Relaxed structures from a DFT study of an adlayer of N(CH3)2 on Al-terminated NiAl(100)

They can include metastable forms and reference structures, such as a clean host or a free molecule. Learned potentials proposed many of the starting structures, and made any amorphous part.

A slab (Al48C10H30N5Ni36), relaxed in rev-vdW-DF2 with the first 48 atoms held:
129
Lattice="10.3862 0 0 -3.9947 9.5872 0 0 0 25" pbc="T T F"
Al 1.997 0.4 6
Al 5.992 1.198 6
Al -0.399 1.997 6
Al 3.595 2.796 6
Al 7.59 3.595 6
Al 1.198 4.394 6
Al 5.193 5.193 6
Al -1.198 5.992 6
Al 2.796 6.791 6
Al 6.791 7.59 6
Al 0.399 8.389 6
Al 4.394 9.188 6
Ni 0 0 7.44
Ni 3.995 0.799 7.44
Ni 7.989 1.598 7.44
Ni 1.598 2.397 7.44
Ni 5.593 3.196 7.44
Ni -0.799 3.995 7.44
Ni 3.196 4.794 7.44
Ni 7.19 5.593 7.44
Ni 0.799 6.392 7.44
Ni 4.794 7.19 7.44
Ni -1.598 7.989 7.44
Ni 2.397 8.788 7.44
Al 1.997 0.4 8.881
Al 5.992 1.198 8.881
Al -0.399 1.997 8.881
Al 3.595 2.796 8.881
Al 7.59 3.595 8.881
Al 1.198 4.394 8.881
Al 5.193 5.193 8.881
Al -1.198 5.992 8.881
Al 2.796 6.791 8.881
Al 6.791 7.59 8.881
Al 0.399 8.389 8.881
Al 4.394 9.188 8.881
Ni 0 0 10.321
Ni 3.995 0.799 10.321
Ni 7.989 1.598 10.321
Ni 1.598 2.397 10.321
Ni 5.593 3.196 10.321
Ni -0.799 3.995 10.321
Ni 3.196 4.794 10.321
Ni 7.19 5.593 10.321
Ni 0.799 6.392 10.321
Ni 4.794 7.19 10.321
Ni -1.598 7.989 10.321
Ni 2.397 8.788 10.321
Al 1.951 0.43 11.741
Al 7.636 3.565 11.741
Al 5.189 5.196 11.725
Al 0.404 8.386 11.725
Al 6.027 1.161 11.76
Al 3.56 2.833 11.76
Al 1.205 4.387 11.8
Al -1.147 5.963 11.75
Al 2.796 6.791 11.773
Al 6.739 7.62 11.75
Al 4.388 9.195 11.801
Al -0.4 1.997 11.886
Ni 3.974 0.873 13.117
Ni 5.613 3.121 13.117
Ni 7.247 5.631 13.092
Ni -1.654 7.951 13.093
Ni 3.193 4.867 13.28
Ni 0.856 6.392 13.289
Ni 4.737 7.19 13.289
Ni 2.4 8.715 13.28
Ni -0.668 4.042 13.442
Ni 6.261 9.54 13.444
Ni 7.988 1.504 13.479
Ni 1.599 2.49 13.478
Al 2.005 0.36 14.423
Al 7.582 3.635 14.422
Al 5.268 5.154 14.423
Al 0.325 8.427 14.424
Al 5.856 1.19 14.642
Al 3.731 2.805 14.642
Al -1.261 6.083 14.631
Al 6.854 7.499 14.632
Al 1.31 4.486 14.757
Al 4.283 9.096 14.756
Al -0.4 1.998 14.882
Al 2.796 6.791 14.948
N -2.397 6.79 16.248
N 4.793 1.997 16.276
N 1.916 5.465 16.387
N 3.676 8.116 16.387
H 3.143 0.714 16.621
H 6.444 3.279 16.621
H 6.8 5.077 16.582
H -1.208 8.503 16.584
N -0.399 2.002 16.748
H 3.849 4.679 16.682
H 0.128 6.54 16.672
H 5.463 7.041 16.673
H 1.746 8.907 16.681
H 7.941 1.686 16.943
H 1.648 2.311 16.942
C 7.472 5.739 17.141
C -1.879 7.839 17.143
C 3.945 1.208 17.181
C 5.641 2.786 17.181
C 0.787 5.87 17.239
C 4.805 7.711 17.24
C 2.939 4.887 17.267
C 2.653 8.695 17.266
C 8.816 1.898 17.569
C 0.773 2.098 17.568
H 0.201 4.996 17.578
H -2.094 5.133 17.567
H -2.7 8.444 17.57
H 5.391 8.585 17.579
H 4.516 0.444 17.736
H 5.072 3.551 17.736
H 6.985 0.037 17.753
H 2.604 3.957 17.752
H 3.476 1.867 17.931
H 6.11 2.126 17.931
H 6.901 6.169 17.984
H -1.308 7.408 17.984
H 0.982 1.159 18.137
H 8.605 2.831 18.145
H 3.203 5.597 18.07
H 1.129 6.412 18.138
H 4.462 7.17 18.138
H 2.386 7.985 18.068
H 8.907 1.087 18.327
H 0.686 2.904 18.332

A slab (Al48C10H30N5Ni36), relaxed in rev-vdW-DF2 with the first 48 atoms held:
129
Lattice="10.3862 0 0 -3.9947 9.5872 0 0 0 25" pbc="T T F"
Al 1.997 0.4 6
Al 5.992 1.198 6
Al -0.399 1.997 6
Al 3.595 2.796 6
Al 7.59 3.595 6
Al 1.198 4.394 6
Al 5.193 5.193 6
Al -1.198 5.992 6
Al 2.796 6.791 6
Al 6.791 7.59 6
Al 0.399 8.389 6
Al 4.394 9.188 6
Ni 0 0 7.44
Ni 3.995 0.799 7.44
Ni 7.989 1.598 7.44
Ni 1.598 2.397 7.44
Ni 5.593 3.196 7.44
Ni -0.799 3.995 7.44
Ni 3.196 4.794 7.44
Ni 7.19 5.593 7.44
Ni 0.799 6.392 7.44
Ni 4.794 7.19 7.44
Ni -1.598 7.989 7.44
Ni 2.397 8.788 7.44
Al 1.997 0.4 8.881
Al 5.992 1.198 8.881
Al -0.399 1.997 8.881
Al 3.595 2.796 8.881
Al 7.59 3.595 8.881
Al 1.198 4.394 8.881
Al 5.193 5.193 8.881
Al -1.198 5.992 8.881
Al 2.796 6.791 8.881
Al 6.791 7.59 8.881
Al 0.399 8.389 8.881
Al 4.394 9.188 8.881
Ni 0 0 10.321
Ni 3.995 0.799 10.321
Ni 7.989 1.598 10.321
Ni 1.598 2.397 10.321
Ni 5.593 3.196 10.321
Ni -0.799 3.995 10.321
Ni 3.196 4.794 10.321
Ni 7.19 5.593 10.321
Ni 0.799 6.392 10.321
Ni 4.794 7.19 10.321
Ni -1.598 7.989 10.321
Ni 2.397 8.788 10.321
Al 1.967 0.419 11.721
Al 3.582 2.806 11.731
Al 7.622 3.574 11.742
Al 5.162 5.214 11.742
Al -1.184 5.982 11.731
Al 0.431 8.369 11.722
Al 6.063 1.163 11.774
Al -0.414 1.998 11.828
Al 1.199 4.394 11.757
Al 2.811 6.79 11.828
Al 6.721 7.625 11.774
Al 4.394 9.187 11.84
Ni 4.059 0.826 13.102
Ni 5.579 3.151 13.117
Ni 7.206 5.636 13.117
Ni -1.661 7.961 13.102
Ni 1.595 2.476 13.265
Ni -0.707 4.076 13.324
Ni 3.106 4.712 13.323
Ni 0.803 6.312 13.265
Ni 10.312 0.028 13.442
Ni 2.472 8.758 13.444
Ni 8.04 1.511 13.485
Ni 4.744 7.274 13.484
Al 2.051 0.393 14.383
Al 7.576 3.642 14.429
Al 5.209 5.144 14.43
Al 0.347 8.394 14.385
Al 3.686 2.686 14.632
Al -1.287 6.101 14.632
Al 5.945 1.261 14.659
Al -0.349 2.111 14.72
Al 2.746 6.674 14.722
Al 6.839 7.525 14.658
Al 1.2 4.391 14.957
Al 4.396 9.186 14.968
N 4.876 1.928 16.274
N -2.475 6.857 16.273
N 0.388 2.998 16.375
N 2.009 5.778 16.375
H -1.666 8.793 16.545
H 0.058 9.585 16.547
H 1.988 1.63 16.577
H 5.582 3.891 16.63
H 7.22 4.889 16.631
H 0.404 7.139 16.58
H 3.421 4.261 16.721
H -1.001 4.534 16.728
N 4.402 9.184 16.832
H 7.984 1.632 17.038
H 4.807 7.146 17.035
C -2.06 7.965 17.149
C 4.455 0.823 17.15
C 1.194 2.079 17.195
C 5.423 2.952 17.179
C 7.37 5.83 17.178
C 1.198 6.69 17.198
C -0.491 3.741 17.287
C 2.892 5.037 17.286
H 0.58 1.257 17.603
H 6.379 2.646 17.631
H 6.411 6.129 17.628
H 1.808 7.513 17.612
H 5.313 0.428 17.723
C 8.155 0.742 17.661
C 4.633 8.035 17.659
H -2.919 8.352 17.724
H -1.255 3.11 17.766
H 3.64 5.676 17.781
H 3.684 1.144 17.875
H -1.284 7.65 17.87
H 1.674 2.601 18.042
H 4.717 3.153 18.005
H -2.31 5.637 18.006
H 0.719 6.162 18.04
H 0.099 4.209 18.095
H 2.302 4.549 18.081
H 7.27 0.605 18.325
H 9.005 0.953 18.349
H 3.776 7.825 18.338
H 5.513 8.167 18.331

A slab (Al48C12H36N6Ni36), relaxed in rev-vdW-DF2 with the first 48 atoms held:
138
Lattice="10.3862 0 0 -3.9947 9.5872 0 0 0 25" pbc="T T F"
Al 1.997 0.4 6
Al 5.992 1.198 6
Al -0.399 1.997 6
Al 3.595 2.796 6
Al 7.59 3.595 6
Al 1.198 4.394 6
Al 5.193 5.193 6
Al -1.198 5.992 6
Al 2.796 6.791 6
Al 6.791 7.59 6
Al 0.399 8.389 6
Al 4.394 9.188 6
Ni 0 0 7.44
Ni 3.995 0.799 7.44
Ni 7.989 1.598 7.44
Ni 1.598 2.397 7.44
Ni 5.593 3.196 7.44
Ni -0.799 3.995 7.44
Ni 3.196 4.794 7.44
Ni 7.19 5.593 7.44
Ni 0.799 6.392 7.44
Ni 4.794 7.19 7.44
Ni -1.598 7.989 7.44
Ni 2.397 8.788 7.44
Al 1.997 0.4 8.881
Al 5.992 1.198 8.881
Al -0.399 1.997 8.881
Al 3.595 2.796 8.881
Al 7.59 3.595 8.881
Al 1.198 4.394 8.881
Al 5.193 5.193 8.881
Al -1.198 5.992 8.881
Al 2.796 6.791 8.881
Al 6.791 7.59 8.881
Al 0.399 8.389 8.881
Al 4.394 9.188 8.881
Ni 0 0 10.321
Ni 3.995 0.799 10.321
Ni 7.989 1.598 10.321
Ni 1.598 2.397 10.321
Ni 5.593 3.196 10.321
Ni -0.799 3.995 10.321
Ni 3.196 4.794 10.321
Ni 7.19 5.593 10.321
Ni 0.799 6.392 10.321
Ni 4.794 7.19 10.321
Ni -1.598 7.989 10.321
Ni 2.397 8.788 10.321
Al 5.996 1.212 11.72
Al 7.588 3.595 11.685
Al -1.199 5.979 11.719
Al 2.016 0.37 11.783
Al -0.329 1.93 11.757
Al 3.589 2.806 11.765
Al 1.206 4.386 11.766
Al 5.123 5.261 11.758
Al 2.78 6.82 11.787
Al 6.768 7.62 11.786
Al 0.402 8.388 11.801
Al 4.418 9.156 11.786
Ni 8.099 1.571 13.129
Ni 7.084 5.616 13.131
Ni 5.533 3.376 13.172
Ni -0.746 3.824 13.163
Ni 4 0.775 13.264
Ni 1.665 2.342 13.296
Ni 3.127 4.844 13.3
Ni 0.808 6.421 13.278
Ni -1.603 7.947 13.286
Ni 2.406 8.828 13.296
Ni 0.101 0.002 13.443
Ni 4.699 7.193 13.447
Al 7.588 3.594 14.326
Al 6.016 1.319 14.372
Al -1.215 5.875 14.371
Al 3.701 2.895 14.618
Al 1.091 4.29 14.614
Al 2.139 0.343 14.697
Al 2.674 6.842 14.717
Al 6.765 7.466 14.653
Al 4.429 9.31 14.655
Al -0.421 1.986 14.857
Al 5.198 5.214 14.868
Al 0.411 8.386 14.884
N 8.856 0.894 16.326
N 0.514 3.173 16.293
N 4.281 4.013 16.31
N 6.346 6.295 16.33
N 1.736 7.534 16.396
N -0.889 9.234 16.374
H 2.313 4.785 16.486
H 6.769 1.242 16.596
H 2.539 2.556 16.579
H 7.464 4.507 16.597
H -1.949 5.98 16.619
H 4.642 1.054 16.719
H 7.776 2.692 16.675
H 0.182 6.151 16.748
H -2.509 7.92 16.682
H 3.353 8.854 16.7
H 5.953 2.886 16.847
H 1.359 1.306 16.911
C 7.749 1.627 16.939
H -1.078 4.392 16.877
C 7.459 5.557 16.922
C 1.54 2.383 16.99
C 3.25 4.75 17.05
H 4.811 7.508 17.038
H 6.418 9.281 17.004
H 3.536 5.788 17.246
C 3.884 0.49 17.279
C 5.167 3.453 17.335
C -0.326 3.763 17.341
C 0.944 6.71 17.306
C 2.604 8.312 17.283
C -1.762 8.465 17.267
C 9.62 0.311 17.425
C 5.62 6.901 17.442
H 3.252 1.19 17.847
H 1.563 6.007 17.885
H -1.224 7.746 17.896
H 2.06 9.037 17.901
H 7.755 1.549 18.042
H 4.616 2.79 18.025
H -0.832 2.999 17.95
H 5.627 4.234 17.958
H 3.041 4.275 18.024
H 0.271 4.375 18.038
H 7.434 5.571 18.027
H 3.126 7.643 17.992
H -2.286 9.145 17.963
H 0.386 9.461 18.043
H -0.317 1.077 18.078
H 1.575 2.635 18.064
H 5.2 6.148 18.128
H 0.452 7.342 18.06
H 6.276 7.536 18.058
H 4.989 9.276 18.075

A slab (Al48C12H36N6Ni36), relaxed in rev-vdW-DF2 with the first 48 atoms held:
138
Lattice="10.3862 0 0 -3.9947 9.5872 0 0 0 25" pbc="T T F"
Al 1.997 0.4 6
Al 5.992 1.198 6
Al -0.399 1.997 6
Al 3.595 2.796 6
Al 7.59 3.595 6
Al 1.198 4.394 6
Al 5.193 5.193 6
Al -1.198 5.992 6
Al 2.796 6.791 6
Al 6.791 7.59 6
Al 0.399 8.389 6
Al 4.394 9.188 6
Ni 0 0 7.44
Ni 3.995 0.799 7.44
Ni 7.989 1.598 7.44
Ni 1.598 2.397 7.44
Ni 5.593 3.196 7.44
Ni -0.799 3.995 7.44
Ni 3.196 4.794 7.44
Ni 7.19 5.593 7.44
Ni 0.799 6.392 7.44
Ni 4.794 7.19 7.44
Ni -1.598 7.989 7.44
Ni 2.397 8.788 7.44
Al 1.997 0.4 8.881
Al 5.992 1.198 8.881
Al -0.399 1.997 8.881
Al 3.595 2.796 8.881
Al 7.59 3.595 8.881
Al 1.198 4.394 8.881
Al 5.193 5.193 8.881
Al -1.198 5.992 8.881
Al 2.796 6.791 8.881
Al 6.791 7.59 8.881
Al 0.399 8.389 8.881
Al 4.394 9.188 8.881
Ni 0 0 10.321
Ni 3.995 0.799 10.321
Ni 7.989 1.598 10.321
Ni 1.598 2.397 10.321
Ni 5.593 3.196 10.321
Ni -0.799 3.995 10.321
Ni 3.196 4.794 10.321
Ni 7.19 5.593 10.321
Ni 0.799 6.392 10.321
Ni 4.794 7.19 10.321
Ni -1.598 7.989 10.321
Ni 2.397 8.788 10.321
Al 1.964 0.413 11.728
Al 6.029 1.157 11.746
Al 3.558 2.838 11.746
Al 7.624 3.583 11.727
Al 5.159 5.206 11.728
Al -1.161 5.951 11.746
Al 6.754 7.631 11.746
Al 0.433 8.377 11.727
Al -0.399 1.998 11.837
Al 1.199 4.394 11.804
Al 2.796 6.791 11.837
Al 4.394 9.188 11.804
Ni 4.008 0.864 13.097
Ni 5.579 3.133 13.097
Ni 7.204 5.657 13.098
Ni -1.611 7.926 13.097
Ni 8.007 1.552 13.304
Ni 1.581 2.444 13.304
Ni 0.816 6.346 13.304
Ni 4.777 7.238 13.304
Ni 10.282 0.011 13.43
Ni -0.693 3.985 13.43
Ni 3.091 4.805 13.43
Ni 2.502 8.779 13.43
Al 2.036 0.349 14.397
Al 7.552 3.648 14.396
Al 5.232 5.143 14.397
Al 0.361 8.442 14.396
Al 5.908 1.272 14.621
Al 3.679 2.725 14.621
Al -1.282 6.066 14.62
Al 6.875 7.519 14.622
Al -0.398 1.999 14.945
Al 2.798 6.793 14.945
Al 1.2 4.397 14.979
Al 4.395 9.19 14.979
N 4.793 2 16.305
N -2.397 6.794 16.305
N 8.989 0.945 16.392
N 0.6 3.056 16.392
N 1.799 5.739 16.392
N 3.795 7.85 16.392
H 4.044 0.049 16.656
H 1.756 1.277 16.683
H 7.835 2.727 16.68
H 5.542 3.953 16.654
H 7.24 4.842 16.655
H 4.951 6.071 16.683
H 0.644 7.52 16.68
H -1.648 8.746 16.655
H 6.918 1.24 16.814
H 2.671 2.765 16.816
H -0.273 6.033 16.814
H 5.867 7.558 16.816
H -1.097 4.132 16.931
H 3.496 4.666 16.934
H 2.099 8.926 16.931
H -3.694 9.459 16.934
C 7.894 1.683 17.034
C 1.695 2.32 17.036
C 0.703 6.477 17.034
C 4.891 7.114 17.036
C 4.347 0.94 17.221
C 5.24 3.061 17.221
C 7.543 5.734 17.221
C -1.95 7.854 17.221
C 9.853 0.376 17.428
C -0.264 3.628 17.426
C 2.663 5.17 17.428
C 2.931 8.422 17.426
H 5.161 0.666 17.915
H 3.512 1.259 17.865
H 6.076 2.742 17.863
H 4.428 3.335 17.916
H -2.03 5.459 17.915
H 6.708 6.052 17.865
H -1.114 7.535 17.863
H -2.762 8.129 17.916
H -0.121 1.135 18.105
H 8.011 1.707 18.131
H 1.577 2.297 18.134
H -0.677 2.87 18.104
H 0.258 4.355 18.063
H 2.14 4.443 18.065
H 3.075 5.929 18.105
H 0.821 6.501 18.132
H 4.772 7.09 18.134
H 2.518 7.664 18.104
H 3.454 9.149 18.063
H 5.336 9.237 18.065

A slab (Al48C12H36N6Ni36), relaxed in rev-vdW-DF2 with the first 48 atoms held:
138
Lattice="10.3862 0 0 -3.9947 9.5872 0 0 0 25" pbc="T T F"
Al 1.997 0.4 6
Al 5.992 1.198 6
Al -0.399 1.997 6
Al 3.595 2.796 6
Al 7.59 3.595 6
Al 1.198 4.394 6
Al 5.193 5.193 6
Al -1.198 5.992 6
Al 2.796 6.791 6
Al 6.791 7.59 6
Al 0.399 8.389 6
Al 4.394 9.188 6
Ni 0 0 7.44
Ni 3.995 0.799 7.44
Ni 7.989 1.598 7.44
Ni 1.598 2.397 7.44
Ni 5.593 3.196 7.44
Ni -0.799 3.995 7.44
Ni 3.196 4.794 7.44
Ni 7.19 5.593 7.44
Ni 0.799 6.392 7.44
Ni 4.794 7.19 7.44
Ni -1.598 7.989 7.44
Ni 2.397 8.788 7.44
Al 1.997 0.4 8.881
Al 5.992 1.198 8.881
Al -0.399 1.997 8.881
Al 3.595 2.796 8.881
Al 7.59 3.595 8.881
Al 1.198 4.394 8.881
Al 5.193 5.193 8.881
Al -1.198 5.992 8.881
Al 2.796 6.791 8.881
Al 6.791 7.59 8.881
Al 0.399 8.389 8.881
Al 4.394 9.188 8.881
Ni 0 0 10.321
Ni 3.995 0.799 10.321
Ni 7.989 1.598 10.321
Ni 1.598 2.397 10.321
Ni 5.593 3.196 10.321
Ni -0.799 3.995 10.321
Ni 3.196 4.794 10.321
Ni 7.19 5.593 10.321
Ni 0.799 6.392 10.321
Ni 4.794 7.19 10.321
Ni -1.598 7.989 10.321
Ni 2.397 8.788 10.321
Al 5.993 1.211 11.719
Al 7.592 3.596 11.685
Al -1.202 5.979 11.719
Al 2.014 0.37 11.787
Al -0.329 1.929 11.758
Al 3.588 2.804 11.766
Al 1.204 4.384 11.765
Al 5.123 5.26 11.757
Al 2.778 6.821 11.783
Al 6.767 7.622 11.786
Al 0.398 8.39 11.801
Al 4.418 9.158 11.785
Ni 8.096 1.574 13.131
Ni 7.081 5.62 13.129
Ni 5.539 3.367 13.162
Ni -0.74 3.815 13.172
Ni 3.986 0.769 13.278
Ni 1.666 2.347 13.3
Ni 3.129 4.848 13.296
Ni 0.795 6.417 13.264
Ni -1.606 7.951 13.297
Ni 2.403 8.831 13.285
Ni 0.096 0 13.447
Ni 4.694 7.189 13.442
Al 7.591 3.596 14.327
Al 6.009 1.316 14.37
Al -1.221 5.872 14.371
Al 3.703 2.901 14.614
Al 1.093 4.297 14.617
Al 2.122 0.35 14.717
Al 2.656 6.848 14.697
Al 6.757 7.468 14.654
Al 4.421 9.312 14.652
Al -0.405 1.979 14.869
Al 5.214 5.206 14.856
Al 0.39 8.393 14.884
N 8.834 0.897 16.328
N 0.513 3.178 16.31
N 4.281 4.02 16.293
N 6.327 6.3 16.325
N 1.69 7.546 16.373
N -0.935 9.246 16.397
H 2.487 2.418 16.492
H 6.743 1.218 16.605
H 7.723 2.687 16.612
H 2.258 4.642 16.575
H -1.972 5.955 16.594
H 4.613 1.043 16.75
H 7.41 4.503 16.668
H 0.154 6.138 16.72
H -2.554 7.928 16.7
H 3.309 8.86 16.679
H -1.154 4.312 16.849
C 7.721 1.633 16.922
H 5.88 2.808 16.873
C 7.434 5.568 16.936
H 3.44 5.885 16.925
C 1.545 2.441 17.049
C 3.256 4.808 16.993
H 4.771 7.501 17.006
H 6.379 9.276 17.035
H 1.266 1.4 17.232
C 3.85 0.484 17.307
C 5.125 3.433 17.339
C -0.37 3.741 17.335
C 0.911 6.704 17.279
C 2.562 8.316 17.264
C -1.804 8.469 17.284
C 9.565 0.294 17.44
C 5.564 6.884 17.425
H 1.543 6.004 17.848
H 3.231 1.188 17.886
H 5.629 4.199 17.948
H -1.261 7.743 17.903
H 2.024 9.037 17.892
H 7.738 1.604 18.027
H 4.532 2.818 18.036
H 1.745 2.909 18.029
H -0.834 2.961 17.958
H 0.183 4.401 18.026
H 7.429 5.641 18.039
H 0.413 7.321 18.041
H 3.086 7.639 17.962
H -2.325 9.138 17.993
H -0.401 1.05 18.123
H 3.213 4.545 18.064
H 5.117 6.119 18.079
H 6.202 7.506 18.073
H 4.917 9.246 18.059
H 0.346 9.44 18.062

A slab (Al48C12H36N6Ni36), relaxed in rev-vdW-DF2 with the first 48 atoms held:
138
Lattice="10.3862 0 0 -3.9947 9.5872 0 0 0 25" pbc="T T F"
Al 1.997 0.4 6
Al 5.992 1.198 6
Al -0.399 1.997 6
Al 3.595 2.796 6
Al 7.59 3.595 6
Al 1.198 4.394 6
Al 5.193 5.193 6
Al -1.198 5.992 6
Al 2.796 6.791 6
Al 6.791 7.59 6
Al 0.399 8.389 6
Al 4.394 9.188 6
Ni 0 0 7.44
Ni 3.995 0.799 7.44
Ni 7.989 1.598 7.44
Ni 1.598 2.397 7.44
Ni 5.593 3.196 7.44
Ni -0.799 3.995 7.44
Ni 3.196 4.794 7.44
Ni 7.19 5.593 7.44
Ni 0.799 6.392 7.44
Ni 4.794 7.19 7.44
Ni -1.598 7.989 7.44
Ni 2.397 8.788 7.44
Al 1.997 0.4 8.881
Al 5.992 1.198 8.881
Al -0.399 1.997 8.881
Al 3.595 2.796 8.881
Al 7.59 3.595 8.881
Al 1.198 4.394 8.881
Al 5.193 5.193 8.881
Al -1.198 5.992 8.881
Al 2.796 6.791 8.881
Al 6.791 7.59 8.881
Al 0.399 8.389 8.881
Al 4.394 9.188 8.881
Ni 0 0 10.321
Ni 3.995 0.799 10.321
Ni 7.989 1.598 10.321
Ni 1.598 2.397 10.321
Ni 5.593 3.196 10.321
Ni -0.799 3.995 10.321
Ni 3.196 4.794 10.321
Ni 7.19 5.593 10.321
Ni 0.799 6.392 10.321
Ni 4.794 7.19 10.321
Ni -1.598 7.989 10.321
Ni 2.397 8.788 10.321
Al 2.011 0.386 11.73
Al -0.401 1.985 11.749
Al 3.571 2.78 11.75
Al 7.581 3.61 11.713
Al 1.191 4.361 11.737
Al 5.126 5.238 11.747
Al -1.216 5.952 11.74
Al 6.029 1.205 11.753
Al 2.8 6.791 11.847
Al 6.796 7.642 11.752
Al 0.469 8.351 11.752
Al 4.405 9.227 11.767
Ni 5.534 3.267 13.132
Ni -1.486 7.926 13.147
Ni 4.102 0.733 13.178
Ni 1.547 2.36 13.214
Ni -0.772 3.9 13.237
Ni 7.043 5.695 13.198
Ni -0.001 0.104 13.325
Ni 8.044 1.64 13.283
Ni 0.763 6.237 13.255
Ni 4.826 7.357 13.29
Ni 3.05 4.716 13.366
Ni 2.525 8.827 13.385
Al 2.104 0.368 14.426
Al 7.543 3.686 14.376
Al 5.054 5.321 14.55
Al 5.953 1.293 14.585
Al 3.687 2.703 14.576
Al -1.341 5.989 14.554
Al 6.952 7.641 14.605
Al 0.487 8.271 14.572
Al 1.093 4.229 14.663
Al 4.47 9.308 14.722
Al 2.766 6.772 14.805
Al -0.43 1.972 14.898
N 4.97 2.171 16.241
N 1.333 7.401 16.236
N 0.481 3.134 16.34
N 4.122 6.059 16.261
N -2.354 6.935 16.306
N 9.002 0.685 16.433
H 2.443 2.416 16.505
H 6.863 3.148 16.51
H 5.476 4.225 16.517
H 5.706 7.448 16.54
H -0.298 6.042 16.565
H -1.341 8.781 16.563
H 7.057 5.125 16.717
H 1.296 5.309 16.651
H 0.585 0.046 16.762
H 6.992 1.231 16.753
C 5.803 3.23 16.823
H -1.433 3.902 16.786
H 3.222 4.269 16.842
C 0.738 6.225 16.876
H 4.113 8.105 16.869
H 2.146 9.196 16.881
H 3.759 0.625 17.027
C 4.723 7.2 16.953
C 1.596 2.656 17.157
C -1.733 7.946 17.166
C 10.05 0.218 17.33
C 7.901 1.044 17.329
C -0.515 3.601 17.307
C 3.613 5.174 17.309
C 7.52 5.948 17.26
C 1.734 8.291 17.32
C 4.394 1.443 17.382
H 1.376 1.754 17.735
H -0.916 7.524 17.769
H 8.109 1.931 17.943
H 5.804 3.198 17.927
H 1.895 3.427 17.887
H -0.142 4.438 17.917
H -2.049 5.549 17.886
H 2.825 5.648 17.91
H -2.457 8.348 17.895
H 5.782 8.889 17.877
H 7.698 0.221 18.039
H 5.178 1.036 18.038
H 3.787 2.114 18.013
H -0.753 2.807 18.027
H 4.404 4.888 18.023
H 0.739 6.33 17.975
H 6.79 6.383 17.962
H 4.853 6.989 18.029
H 2.483 7.835 17.988
H 0.874 8.56 17.953
H -0.148 0.961 18.12

A slab (Al48C14H42N7Ni36), relaxed in rev-vdW-DF2 with the first 48 atoms held:
147
Lattice="10.3862 0 0 -3.9947 9.5872 0 0 0 25" pbc="T T F"
Al 1.997 0.4 6
Al 5.992 1.198 6
Al -0.399 1.997 6
Al 3.595 2.796 6
Al 7.59 3.595 6
Al 1.198 4.394 6
Al 5.193 5.193 6
Al -1.198 5.992 6
Al 2.796 6.791 6
Al 6.791 7.59 6
Al 0.399 8.389 6
Al 4.394 9.188 6
Ni 0 0 7.44
Ni 3.995 0.799 7.44
Ni 7.989 1.598 7.44
Ni 1.598 2.397 7.44
Ni 5.593 3.196 7.44
Ni -0.799 3.995 7.44
Ni 3.196 4.794 7.44
Ni 7.19 5.593 7.44
Ni 0.799 6.392 7.44
Ni 4.794 7.19 7.44
Ni -1.598 7.989 7.44
Ni 2.397 8.788 7.44
Al 1.997 0.4 8.881
Al 5.992 1.198 8.881
Al -0.399 1.997 8.881
Al 3.595 2.796 8.881
Al 7.59 3.595 8.881
Al 1.198 4.394 8.881
Al 5.193 5.193 8.881
Al -1.198 5.992 8.881
Al 2.796 6.791 8.881
Al 6.791 7.59 8.881
Al 0.399 8.389 8.881
Al 4.394 9.188 8.881
Ni 0 0 10.321
Ni 3.995 0.799 10.321
Ni 7.989 1.598 10.321
Ni 1.598 2.397 10.321
Ni 5.593 3.196 10.321
Ni -0.799 3.995 10.321
Ni 3.196 4.794 10.321
Ni 7.19 5.593 10.321
Ni 0.799 6.392 10.321
Ni 4.794 7.19 10.321
Ni -1.598 7.989 10.321
Ni 2.397 8.788 10.321
Al 2.03 0.43 11.715
Al -0.382 2.016 11.681
Al -1.225 6.011 11.727
Al 2.805 6.748 11.705
Al 0.358 8.412 11.749
Al 4.381 9.173 11.712
Al 5.993 1.212 11.752
Al 3.641 2.779 11.8
Al 7.552 3.624 11.777
Al 1.218 4.438 11.784
Al 5.184 5.135 11.792
Al 6.802 7.533 11.77
Ni 2.338 8.719 13.097
Ni -3.946 9.531 13.097
Ni 7.96 1.665 13.176
Ni -0.83 4.045 13.172
Ni 4.824 7.082 13.245
Ni 4.126 0.795 13.335
Ni 1.677 2.552 13.286
Ni 0.697 6.53 13.276
Ni -1.596 8.056 13.306
Ni 3.318 4.646 13.386
Ni 7.054 5.503 13.397
Ni 5.612 3.13 13.455
Al -0.377 2.004 14.301
Al 2.009 0.49 14.386
Al -1.275 6.02 14.426
Al 2.774 6.751 14.352
Al 4.469 9.187 14.388
Al 6.181 0.969 14.63
Al 1.143 4.54 14.656
Al 6.732 7.649 14.693
Al 7.69 3.535 14.819
Al 3.566 2.697 14.895
Al 5.179 5.126 14.942
Al 0.316 8.434 14.932
N 3.548 9.449 16.035
H 0.144 0.791 16.091
H -0.408 2.6 16.298
H -1.196 5.718 16.316
H 7.39 5.964 16.329
H 4.18 7.435 16.295
H 1.807 0.151 16.366
H 2.825 5.595 16.362
H 2.386 7.686 16.384
H 5.453 1.029 16.454
H 1.343 2.287 16.471
H 5.9 2.796 16.495
N 0.809 4.312 16.481
N 6.556 8.334 16.479
H 8.255 1.717 16.565
C 3.38 8.117 16.617
C 0.712 0.042 16.662
N 8.009 3.962 16.698
N 3.841 2.373 16.751
C 0.545 2.96 16.801
N 4.861 5.215 16.816
C -2.186 5.368 16.776
H -1.77 7.694 16.759
C 5.216 2.038 16.91
N 0.187 8.482 16.86
C 8.06 0.757 17.044
C 3.484 5.359 17.205
H 0.829 6.242 17.296
H 8.987 0.402 17.506
C -1.019 7.998 17.49
H 3.108 4.42 17.615
C 0.715 5.199 17.621
H 5.581 6.902 17.614
H 0.716 0.363 17.716
H 3.435 8.142 17.712
H -2.072 5.728 17.804
C 6.237 7.75 17.772
H 1.913 9.362 17.771
H 7.338 0.907 17.859
H 0.375 2.789 17.876
H 2.627 1.138 18.049
H 5.485 1.891 17.966
C 3.12 2.124 17.992
C 8.112 3.366 18.04
H 3.363 6.132 17.99
C 1.008 8.823 18.014
C 5.474 4.844 18.082
H 6.549 4.884 18.066
H -0.25 5.101 18.139
H -1.468 8.775 18.139
H 8.925 2.641 18.161
H 2.362 2.884 18.205
H -0.804 7.16 18.181
H 7.126 7.411 18.339
H 7.188 2.87 18.362
H 5.152 3.844 18.417
H 1.476 4.991 18.394
H 5.718 8.475 18.426
H 1.293 7.913 18.591
H 0.432 9.455 18.716
H 3.818 2.166 18.847
H 8.309 4.15 18.788
H 5.137 5.535 18.884
